We ran r2SCAN meta-GGA on tetragonal tantalum trialuminide (space group I4/mmm) (D0₂₂ lattice at a fixed pressure of 8 GPa, sheared on the (001) plane along [010], other stress components relaxed, stress and strain referenced to the compressed state) and found that its ΔV/V0 at shear strain γ = 1.4% is 0.0 %, its ΔV/V0 at shear strain γ = 3.5% is 0.1 %, its ΔV/V0 at shear strain γ = 7% is 0.4 %, its ΔV/V0 at shear strain γ = 10.5% is 0.9 %, its ΔV/V0 at shear strain γ = 14% is 1.6 % and its ΔV/V0 at shear strain γ = 17.5% is 2.3 %.

When Ru (space group Fm-3m) (in shear on (001) along [100], other stresses relaxed) is calculated with r2SCAN meta-GGA, the ΔV/V0 at shear strain γ = 1.4% is 0.0 % and the ΔV/V0 at shear strain γ = 3.5% is 0.1 %.

We ran r2SCAN meta-GGA on BeTe (space group F-43m) (in shear on (111) along [1-10], other stresses relaxed) and found that its ΔV/V0 at shear strain γ = 21% is -0.2 %, its ΔV/V0 at shear strain γ = 24.5% is -0.4 %, its ΔV/V0 at shear strain γ = 28% is -0.7 %, its ΔV/V0 at shear strain γ = 31.5% is -1.0 %, its ΔV/V0 at shear strain γ = 35% is -1.2 % and its ΔV/V0 at shear strain γ = 37.2% is -1.3 %.

When cubic carborundum (space group F-43m) (uniaxial strain ⊥ (111), zero transverse strain) is calculated with r2SCAN meta-GGA, the relative change in volume ΔV/V0 under 1.2% tensile strain is 1.2 %, the relative change in volume ΔV/V0 under 3% tensile strain is 3.0 %, the relative change in volume ΔV/V0 under 6% tensile strain is 6.0 %, the relative change in volume ΔV/V0 under 9% tensile strain is 9.0 %, the relative change in volume ΔV/V0 under 12% tensile strain is 12.0 % and the relative change in volume ΔV/V0 under 15% tensile strain is 15.0 %.

When tetragonal silicon(IV) oxide (space group P41212) (α-cristobalite, uniaxial tension along [100], other stresses relaxed) is calculated with r2SCAN meta-GGA, the relative change in volume ΔV/V0 under 38.8% tensile strain is 14.9 %, the relative change in volume ΔV/V0 under 39.4% tensile strain is 15.2 %, the relative change in volume ΔV/V0 under 40% tensile strain is 15.6 %, the relative change in volume ΔV/V0 under 40.6% tensile strain is 16.2 %, the relative change in volume ΔV/V0 under 41.2% tensile strain is 16.6 % and the relative change in volume ΔV/V0 under 42.5% tensile strain is 18.0 %.

We ran r2SCAN meta-GGA on tetragonal titanium(IV) oxide (space group I41/amd) (anatase, pulled along [100] with all other stresses relaxed to zero) (remark: past the first instability in r2SCAN) and found that its relative change in volume ΔV/V0 under 20% tensile strain is 12.9 %, its relative change in volume ΔV/V0 under 22.5% tensile strain is 15.0 %, its relative change in volume ΔV/V0 under 25% tensile strain is 17.3 % and its relative change in volume ΔV/V0 under 27.5% tensile strain is 19.6 %.

When KTaO3 (space group Pm-3m) (cubic perovskite structure, in shear on (001) along [110], other stresses relaxed) is calculated with r2SCAN meta-GGA (remark: past the first instability in r2SCAN), the ΔV/V0 at shear strain γ = 7% is 0.0 %, the ΔV/V0 at shear strain γ = 10.5% is -0.1 %, the ΔV/V0 at shear strain γ = 14% is -0.1 %, the ΔV/V0 at shear strain γ = 17.5% is -0.1 %, the ΔV/V0 at shear strain γ = 21% is -0.1 % and the ΔV/V0 at shear strain γ = 24.5% is -0.1 %.

We ran DFT (PBEsol) on hexagonal cobalt metal (space group P63/mmc) (constant hydrostatic P = −2 GPa, tension ∥ [0001], other σij relaxed, σ and ε referenced to the state under P alone) (remark: past the first instability in PBEsol) and found that its relative change in volume ΔV/V0 under 27.5% tensile strain is 19.4 %, its relative change in volume ΔV/V0 under 30% tensile strain is 21.3 % and its relative change in volume ΔV/V0 under 32.5% tensile strain is 23.3 %.

We ran r2SCAN meta-GGA on cubic cadmium monosulfide (space group F-43m) (under [111] uniaxial tensile stress) and found that its relative change in volume ΔV/V0 under 1% tensile strain is 0.3 %, its relative change in volume ΔV/V0 under 2.5% tensile strain is 0.9 %, its relative change in volume ΔV/V0 under 5% tensile strain is 1.8 %, its relative change in volume ΔV/V0 under 7.5% tensile strain is 2.8 %, its relative change in volume ΔV/V0 under 10% tensile strain is 3.9 % and its relative change in volume ΔV/V0 under 12.5% tensile strain is 5.3 %.

We ran r2SCAN meta-GGA on cubic indium monoarsenide (space group F-43m) ((100) biaxial tension, equal in-plane strains, zero out-of-plane normal stress) and found that its ΔV/V0 at 22% biaxial strain is -20.3 %.

When TiAl (space group P4/mmm) (L10 structure, in tension along [110], other stresses relaxed) is calculated with r2SCAN meta-GGA, the relative change in volume ΔV/V0 under 1% tensile strain is 0.5 %, the relative change in volume ΔV/V0 under 2.5% tensile strain is 1.1 % and the relative change in volume ΔV/V0 under 5% tensile strain is 2.1 %.

When tetragonal niobium monophosphide (space group I41md) (NbAs-type phase, stretched in the [001] direction under uniaxial stress conditions) is calculated with r2SCAN meta-GGA, the relative change in volume ΔV/V0 under 1% tensile strain is 0.5 %, the relative change in volume ΔV/V0 under 2.5% tensile strain is 1.2 %, the relative change in volume ΔV/V0 under 5% tensile strain is 2.5 %, the relative change in volume ΔV/V0 under 7.5% tensile strain is 3.7 %, the relative change in volume ΔV/V0 under 10% tensile strain is 4.9 % and the relative change in volume ΔV/V0 under 12.5% tensile strain is 6.1 %.